## antipolar Pbca phase of HfO2 with Mg substituted on 3.12% of the cation sites and 1.56% of the O sites vacant for charge compensation, coherent with the (111) plane of the polar phase at 0% biaxial strain, in its own most stable orientation, one SQS supercell (Hf31MgO63)
PBEsol results
remark: not checked against measurements
total energy relative to the ferroelectric orthorhombic (Pca2_1) film: -12.4 meV per formula unit

## InP (indium(III) phosphide) (#216), (110) cleavage with H occupying interstitial sites on the fracture plane, 4.05 H nm⁻² = 1 H per 2D primitive cell, cell charge q = 0, layer spacing d = 2.09 Å at the cut, both sides (In + P)-terminated
r2SCAN results
maximum local magnetic moment at a rigid opening of 2.2 Å: 0.24 μ_B
maximum local magnetic moment at large rigid separation: 0.24 μ_B

## an O vacancy near the interface of orthorhombic Hf0.5Zr0.5O2(100) on amorphous SiO2, 3.3 Å into the amorphous SiO2 from interface 2, at a site bonded to 2 Si
HSE06 results
remark: one site in one model; a metastable level; this method missed its lab check
(+1/0) charge transition level above the VBM of amorphous SiO2: 1.33 eV
(+1/0) charge transition level below the CBM of amorphous SiO2: 6.14 eV

## clean (100) surface of Si0.5Ge0.5 with p(2×2) ordering of buckled dimers, reaction SiH4 → SiH3* + H*, 1.22 nm² slab cell, gas phase at 10 Pa
transition-state theory on rev-vdW-DF2//r2SCAN+rVV10 results
remark: this method missed its lab check on sticking probabilities; a lower path may exist; one random arrangement of the alloy
log10 of the net rate per site in s⁻¹ at 150 °C, for this reaction in the absence of competing ones: -0.4
log10 of the net rate per site in s⁻¹ at 250 °C, for this reaction in the absence of competing ones: 0.0
log10 of the net rate per site in s⁻¹ at 350 °C, for this reaction in the absence of competing ones: 0.2
log10 of the net rate per site in s⁻¹ at 450 °C, for this reaction in the absence of competing ones: -0.2

## initially bare W(110), then modified (added H: 3.5 per nm²), recoil ejection of H from the surface, kick along the outward normal to the H atom, which has 3 H-W bonds to the surface and is outermost, 0.85 nm² cell at 0 K, one trajectory after a recoil of 3.352 eV
r2SCAN molecular dynamics results
atomic-sphere-projected spin magnetic moment of the hydrogen at 2.18 fs into the trajectory: 0.00 μ_B
atomic-sphere-projected spin magnetic moment of the hydrogen at 4.72 fs into the trajectory: 0.00 μ_B
atomic-sphere-projected spin magnetic moment of the hydrogen at 8.14 fs into the trajectory: 0.00 μ_B
atomic-sphere-projected spin magnetic moment of the hydrogen at 12.28 fs into the trajectory: 0.31 μ_B
atomic-sphere-projected spin magnetic moment of the hydrogen at 20.51 fs into the trajectory: 0.36 μ_B

## C (carbon) (#227), v_C-Ge_C, total magnetic moment 1 μB for q = +1 and 2 μB for q = 0
HISS + one-dimensional multiphonon theory with HSE06 coupling results
remark: from an extrapolated curve; other routes probably dominate; such values missed their lab check badly, and real capture can be far faster
direct multiphonon-emission cross section for valence-band hole capture at 300 K, q = 0: 3.1e-16 cm²

## Cu (111), bare, bis(cyclopentadienyl)ruthenium adsorbed on a full inhibitor layer of 3-hexyne (bound by hexyne → C6H9* + ½ H2; 2.7 per nm²), less one molecule per cell,, A = 1.48 nm² per cell
transition-state theory on optB88-vdW//r2SCAN+rVV10 results
remark: not checked against measurements; with estimated vibrations
Arrhenius activation energy for molecular desorption (250 °C): 0.88 eV
base-10 logarithm of the rate constant for desorption of the intact molecule in s⁻¹ at 150 °C: 5.8
base-10 logarithm of the rate constant for desorption of the intact molecule in s⁻¹ at 250 °C: 7.8
base-10 logarithm of the rate constant for desorption of the intact molecule in s⁻¹ at 350 °C: 9.2

## methyl-functionalized amorphous SiO2 (model of SiOCH) with 2.8 Si-CH3/nm² and 1.4 OH/nm², reaction O-H* + Ru(tmm)(CO)3 → O-Ru(CO)3(tmm·H)* (Ru(tmm)(CO)3 = tricarbonyl(trimethylenemethane)ruthenium) at a full inhibitor layer of octylphosphonic acid (bound by OctPO3H2 + OH* → PC8H18O3* + H2O; 0.7 per nm²), A = 1.45 nm² per cell
HSE06-D3(BJ)//r2SCAN+rVV10 results
remark: not checked against measurements; one patch of a glass that a learned potential made; the slab may have a lower form
ETS − E(separated reactants): 1.99 eV
activation barrier relative to the adsorbed state: 2.71 eV
transition-state destabilization by the inhibitor (positive if raised), inhibited minus uninhibited surface at their respective best sites: 1.55 eV
reaction energy with the products still adsorbed, referenced to the separated reactants: 1.00 eV

## w-aluminum nitride, migration of the Zn_Al–v_Al pair, path: the lowest for long-range travel within one plane, charge -4
PBEsol results
remark: the pair may not be bound; a rival form or path lies close; not checked against measurements
lowest principal component of the activation elastic dipole tensor, transition state minus the orientation average of the ground state (positive if the crystal expands): -11.3 eV
middle principal value of the elastic dipole difference between the transition state and the orientational average of the ground state, positive for expansion: 0.2 eV
largest principal value of the saddle-point elastic dipole tensor relative to the orientationally averaged ground-state dipole tensor (positive for lattice expansion): 4.1 eV

## As_S point defect in suspended monolayer 1T-PtS2
rev-vdW-DF2 results
remark: not checked against measurements
E_form of the neutral defect relative to elemental solid As and α-S: 1.24 eV

## an N dangling bond (backed by two Si) near the interface of nitrided SiO2 on Si(001), 2.0 Å into the amorphous SiO2 from interface 2
HSE06 results
remark: one site in one model
spin-only total magnetic moment of the supercell, charge state -1: 0.00 μ_B
shortest bond length of the N atom, to Si, charge state -1: 1.624 Å
Q(N) from IAO analysis, charge state -1: -1.23 e

## m-ZrO2(-111) hydroxylated with 4.5 bridging OH nm⁻², reaction Hf(MeCp)2Me2 → Hf(MeCp)2Me* + Me* (Hf(MeCp)2Me2 = dimethylbis(methylcyclopentadienyl)hafnium), A = 1.33 nm² per cell
r2SCAN+rVV10 results
remark: this method missed its lab check on barriers
activation barrier relative to the adsorbed state: 0.62 eV
ETS − E(separated reactants): -0.50 eV